DFT results

When ZrLiSbS₄ (space group No. 74) is calculated with r2SCAN, the electron density of states mass is 1.3 m_e, the effective density of conduction states at 300 K is 3.8e+19 per cm³, the distance to the next conduction band is 0.50 eV, the hole mass is 0.36 m_e, the hole density of states mass is 0.41 m_e and the effective density of valence states at 300 K is 6.6e+18 per cm³.
When Ca₂Te₃O₈ (space group No. 15) is calculated with r2SCAN shifted to the HSE06 gap, the refractive index at long wavelengths is 1.83, the electronic permittivity is 3.34, the refractive index at 589 nm is 1.87, the birefringence at long wavelengths is 0.119, the birefringence at 589 nm is 0.134 and the Abbe number is 29.
We ran r2SCAN+rVV10 on HgCu₂I₃Br (space group No. 8) and found that its electrons per atom (filled shells, Br 4p) is 5.5 and its band centre from the valence band top (filled shells, Br 4p) is -3.74 eV.
We ran r2SCAN on SnCu₃Pd₆ (space group No. 11) and found that its computed band gap with spin-orbit coupling is 0.00 eV.
We ran r2SCAN on AlBaRbF₆ (space group No. 163) and found that its hole mass (in the ab plane) is 7.3 m_e and its hole mass (along c) is 2.7 m_e.
When jimboite (manganese orthoborate) is calculated with r2SCAN+U, the hole mass (along a) is 4.2 m_e, the hole mass (along b) is 7.0 m_e and the hole mass (along c) is 24 m_e.
We ran r2SCAN+rVV10 on ThTlLiS₃ (space group No. 63) and found that its field gradient Vzz (Li) is -0.081 ×10²¹ V/m², its field gradient's asymmetry (Li) is 0.53, its quadrupole coupling size (Li) is 0.079 MHz, its highest NQR line (Li) is 0.041 MHz, its field gradient Vzz (Tl) is 3.85 ×10²¹ V/m² and its field gradient's asymmetry (Tl) is 0.35.
We ran HSE06 on ZnBe2Cl6 (space group C2/c) and found that its computed band gap is 6.53 eV.